Simulation summary

Calculations on MgHfO3 (magnesium hafnate) in R3c, no. 161 with r2SCAN yield a quadrupole coupling size (Hf) of 812 MHz, a highest NQR line (Hf) of 174 MHz, a field gradient Vzz (O) of -1.58 ×10²¹ V/m², a field gradient's asymmetry (O) of 0.13, a quadrupole coupling size (O) of 0.978 MHz and a highest NQR line (O) of 0.292 MHz.